Crystal; Theory; Median photon energy hν for optical transitions [eV]
β-BeO; TM; 13.91